First-principles data

## B2 ScRh (2 1 1) (Pm-3m)
r²SCAN+rVV10 results
E_vac − E_F: 3.47 eV

## ZrMoMn (1 1 0) (Cmcm)
r2SCAN results
E_vac − E_F: 3.71 eV

## SrNb8O14 (Pbam), C in an interstitial position (C_i)
PBEsol results
relaxation volume of one C interstitial: 9.9 Å3
net cell magnetic moment change ΔM for one added C atom: 0.00 Bohr magnetons

## Zr2Ag (I4/mmm)
r2SCAN results
magnetization M: 0.00 μB/atom